First-principles data

Within HSE06, an O vacancy (charge +1; the missing O was bonded to 1 In and 2 Ga; nearest metals Ga at 2.2 Å, In at 2.3 Å, Ga at 2.9 Å, In at 2.9 Å and Zn at 3.6 Å) in InGaZnO4 (amorphous) (remark: not checked against measurements; a learned potential made the glass) is found to have an excess energy over the mean of the next higher and next lower charge states (positive means never the ground state) of 0.72 eV.
Within r2SCAN+rVV10, the reaction Si2H6(g) → Si2H5* + H* (dissociative adsorption) at the two atoms of one dimer (bare Si and bare Si) on Cl-terminated Si(001)-(2×1) except at the reaction site (2.36 nm² surface cell) is found to have a TS distance between the two Si atoms that become bonded of 2.92 angstrom, a transition-state interatomic distance of the H–Si bond made in the reaction of 1.59 angstrom, a TS bond length of the Si–H bond that is cleaved of 1.75 angstrom and a lower bound on ν‡ (imaginary mode, absolute value) of 129 cm-1.
Within r2SCAN, B trapped at a vacancy in Mo [Im-3m] (B next to 13 Mo) (remark: rough, from a coarse k-mesh) is found to have a trace of the relaxation volume tensor of -6.7 Å³.
Cleavage on the (110) plane of MgF2 [P42/mnm] (rutile-type structure, cut between atomic planes 0.69 Å apart, with F outermost on both sides) was studied in r2SCAN+rVV10 on r2SCAN geometries (remark: not checked against measurements), where its relaxed work of separation W_sep in the 1×1 surface cell (both surfaces combined) equals 1.837 J/m^2, its rigid decohesion energy (sum over both surfaces, no relaxation) equals 2.22 J/m^2 and its ideal cleavage strength (rigid separation, estimated at the opening where the r2SCAN stress peaks) equals 15.9 GPa.
A C atom (in C6MoO6; bonded to O and Mo; 4.0 Å above the adsorbate-free surface's top heavy atom) of reacted Mo(CO)6 (turned into C6H2MoNO6 (with NH2 from the slab, on Si)) on amorphous Si3N4 with 4.3 NH2 and 4.3 NH per nm² (coverage 0.86 per nm²) was studied in r2SCAN+rVV10 (remark: one small patch, and a learned potential made the glass; the surface is metastable, as it has a lower form; other products may be lower), where its carbon–oxygen bond length equals 1.15 angstrom and its carbon–molybdenum bond length equals 2.04 angstrom.
Vacancies created by randomly removing Al atoms in VAl3 [I4/mmm, no. 139] (D022 structure, 6.2 per 100 lattice sites, or 8% of the Al sites, begun with parallel moments) was studied in PBEsol (remark: some moments ended antiparallel, which may not be the lowest order; a cell changed shape, which a film might not allow), where its mean absolute local magnetic moment equals 0.07 μ_B and its max. abs. site magnetic moment equals 1.50 μ_B.
Within HSE06 on r2SCAN geometries, the negative Frank partial dislocation in ZnTe [F-43m, no. 216] (b = 1/3⟨111⟩, ξ = ⟨110⟩, SF plane (111), best core geometry from the search, dipole configuration under periodic boundary conditions, core spacing 20 Å) (remark: this method missed its lab check) is found to have an energy of the highest occupied state above the bulk valence band maximum, taken over both cores, for a bulk band gap of 2.24 eV of 0.86 eV and an energy of the lowest empty state with respect to the top of the bulk valence band, taken over both cores, at a bulk energy gap of 2.24 eV of 1.66 eV.
F trapped at a vacancy of Ta in TaN [P-6m2] (F next to 2 Ta and 4 N, including the vacancy's formation, F taken from HF with release of H2, removed Ta referred to the pure element) was studied in RPBE on rescaled r2SCAN geometries (remark: not checked against measurements), where its energy of solution ΔE_sol (ZPE not included) equals 3.86 eV and its ΔE_sol (with r2SCAN ZPE correction) equals 3.84 eV.
An O atom (bonded to C, and to Al of the surface) of intact adsorbed CoCp(CO)2 on amorphous Al2O3 bearing 7.2 fluorine atoms per square nanometer (surface coverage 0.90 nm⁻²) was studied in r2SCAN ΔSCF on r2SCAN+rVV10 geometries (remark: not checked against measurements; one small patch, and a learned potential made the glass; the surface is metastable, as it has a lower form; a bond of the surface opens), where its core-level O 1s binding-energy shift (relative to O bonded to C in gaseous CoCp(CO)2) equals 1.10 eV, its initial-state part of the O 1s shift (relative to O bonded to C in gaseous CoCp(CO)2) equals 1.90 eV and its final-state (screening) part of the O 1s shift (relative to O bonded to C in gaseous CoCp(CO)2) equals -0.80 eV.
Within transition-state theory on r2SCAN+rVV10, the ligand transfer F* + AlCl(CH3)2 → CH3* + AlFCl(CH3), which hands CH3 to a top Si atom (originally bonded to 3 O and 1 F) on amorphous SiO2 with 4.1 F per nm² (1.45 nm² cell) (remark: this method missed its lab check on barriers; a higher saddle may lie on the way; one patch of a glass that a learned potential made) is found to have a common logarithm of the reaction frequency per free site in s⁻¹ at 150 °C, gas supplied at 1 Torr of -7.1, a common logarithm of the reaction frequency per free site in s⁻¹ at 250 °C, gas supplied at 1 Torr of -5.9, a common logarithm of the reaction frequency per free site in s⁻¹ at 350 °C, gas supplied at 1 Torr of -5.1, a log10 k_ads→TS (s⁻¹) at 150 °C, adsorbed state as reactant of -3.8, a log10 k_ads→TS (s⁻¹) at 250 °C, adsorbed state as reactant of -1.0 and a log10 k_ads→TS (s⁻¹) at 350 °C, adsorbed state as reactant of 1.0.
CH3Br adsorbed on the Si-terminated (10-11) surface of hexagonal MoSi2 was studied in detailed balance with unit sticking on optB88-vdW//rev-vdW-DF2 (remark: the same calculation in rev-vdW-DF2 missed its lab check on binding energies), where its common logarithm of the desorption rate coefficient k_des in s⁻¹ at 200 °C equals 10.2, its common logarithm of the desorption rate coefficient k_des in s⁻¹ at 300 °C equals 10.9 and its common logarithm of the desorption rate coefficient k_des in s⁻¹ at 400 °C equals 11.3.
TaI* → Ta* + I* on Si-terminated TaSi2(10-12) was studied in optB88-vdW//rev-vdW-DF2 (remark: the same calculation in rev-vdW-DF2 missed its lab check; the surface itself rearranges), where its activation barrier relative to the adsorbed reactant equals 1.46 eV.
Within PBEsol, the band of the Hf-Cl stretch of Cl bonded to Hf (one mode per cell) at the reacting site after the step O-H* + O-HfCl3* → (O)2HfCl2* + HCl (earlier: HfCl4 binds at O-H and loses Cl as HCl) on hydroxylated (-111) face of monoclinic-phase HfO2 with singly coordinated OH at 2.3 nm⁻² and bridging OH at 2.3 nm⁻² (cell area 1.3 nm²) (remark: such values missed their lab check in r2SCAN+rVV10; the product may have lower forms) is found to have a vibrational frequency in the harmonic approximation of 370 cm-1.
the prereaction complex for the ligand exchange PtCl2(CO)2(g) + AlI3(g) → PtClI(CO)2(g) + AlClI2(g) (spin-zero state) was studied in ωB97X-D3(BJ), where its aluminum–chlorine distance for the bond that the reaction forms equals 2.30 angstrom and its Mayer bond index of the Al-Cl bond that the reaction creates equals 0.66.
An O atom (of a hydroxyl; neighbours In at 2.21 Å (which has 6 O), In at 2.21 Å (5 O), In at 2.21 Å (6 O); H at 0.999 Å; 1.0 Å from the defect) at interstitial H (charge +1; as a hydroxyl; nearest metals Ga at 2.4 Å, In at 2.6 Å, In at 2.6 Å, Zn at 2.7 Å and In at 2.8 Å) in amorphous In-Ga-Zn oxide (In:Ga:Zn = 3:1:2) was studied in r2SCAN (remark: not checked against measurements; a learned potential made the glass; without the cell's charged background, about 0.2 eV higher per unit of positive charge; with the core hole its sign may differ), where its initial-state chemical shift of the O 1s binding energy from its mean in the defect-free film equals 0.61 eV and its initial-state chemical shift of the O 1s XPS binding energy from the same atom's defect-free value equals 1.46 eV.
CH3OH/RhSi(011) (MnP-type, Si-terminated, axes b < a < c) was studied in optB88-vdW//rev-vdW-DF2 (remark: the same calculation in rev-vdW-DF2 missed its lab check on binding energies), where its Gibbs free energy change on adsorption (harmonic) at 200 °C and 10 Pa equals 0.29 eV, its Gibbs free energy change on adsorption (harmonic) at 300 °C and 10 Pa equals 0.53 eV and its Gibbs free energy change on adsorption (harmonic) at 400 °C and 10 Pa equals 0.76 eV.
Within HSE06, an O vacancy near the interface of amorphous HfO2 on amorphous In2O3 (0.0 Å into the amorphous HfO2 from interface 1, total charge +2, reaction: H in the O vacancy + H on a nearby anion → the vacancy + H2) (remark: one path at one site in one model; not checked against measurements) is found to have a reverse energy barrier of 0.18 eV.
Within LDA, ZrO2:Sr (Pca2₁, 6.25% cation-site substitution, 3.12% of O sites vacant for charge balance) ((001) layer biaxially strained by 0%, one Zr30Sr2O62 quasirandom cell, no configurational averaging) (remark: not checked against measurements) is found to have a lattice constant a of 5.233 angstrom, a b of 5.022 angstrom and a cell parameter c of 5.081 angstrom.
Within r2SCAN (VASP), oxygen interstitial at an intrinsic-type stacking fault with (111) fault plane in Ru [Fm-3m, no. 225] is found to have an oxygen Bader net charge at the most energetically favourable site within the fault of -0.9 e, a closest oxygen–ruthenium contact at the energetically preferred site inside the fault of 1.921 angstrom, a Bader charge of O far from the fault of -1.0 e, a shortest O–Ru bond length far from the fault of 2.058 angstrom and a relaxation volume Ω_rel in the bulk-like region distant from the fault of 8.9 Å³.
ZrIrSi [Pnma] (r2SCAN structure, axes b < a < c) was studied in HSE06, where its (ρ₀λ)_a, constant mean free path equals 27.2 ×10⁻¹⁶ Ω m², its (ρ₀λ)_b, constant mean free path equals 18.3 ×10⁻¹⁶ Ω m², its (ρ₀λ)_c, constant mean free path equals 15.2 ×10⁻¹⁶ Ω m² and its resistivity scaling figure of merit ρλ (constant-λ approximation, from orientation-averaged σ) equals 19.1 ×10⁻¹⁶ Ω m².
Ti(N(CH3)2)3Cp adsorbed on Si-terminated TiSi(210) (axes b < c < a) was studied in detailed balance with unit sticking on optB88-vdW//rev-vdW-DF2 (remark: the same calculation in rev-vdW-DF2 missed its lab check on binding energies), where its common logarithm of the desorption rate coefficient k_des in s⁻¹ at 200 °C equals 5.8, its common logarithm of the desorption rate coefficient k_des in s⁻¹ at 300 °C equals 8.1 and its common logarithm of the desorption rate coefficient k_des in s⁻¹ at 400 °C equals 9.8.
the silicon nitride wet-etch step in which aqueous HF with acetic acid breaks the Si-N bond of the model cluster Si(NH2)3-NH2 (associative route in 1 M pre-associated etchant with 3 extra explicit solvent waters) was studied in PBE0-D3(BJ)/SMD//B3LYP-D4 (remark: this method missed its lab check; ωB97M-V's Si-N barriers are far below those from measured etch rates), where its activation free energy at 25 °C (largest rise from the reactants or any earlier minimum, on or off the pathway) equals 41.4 kJ mol⁻¹ and its log₁₀(k_TST/s⁻¹) per bond (25 °C, [preassociated etchant] = 1 M) equals 5.5.
Within r2SCAN, δ′-NbN [P63/mmc, no. 194] (cell and coordinates from the r²SCAN meta-GGA) is found to have an average Fermi velocity of 4.93 ×10⁵ m/s.
The etch reaction ZnO(s) + 2 HCl(g) + PMe3(g) → ZnCl2(PMe3)(g) + H2O(g) of ZnO (bulk) [P63mc] was studied in RPBE//r2SCAN+rVV10 (remark: only r2SCAN+rVV10 has a lab check's verdict), where its overall reaction energy per atom removed equals -1.58 eV.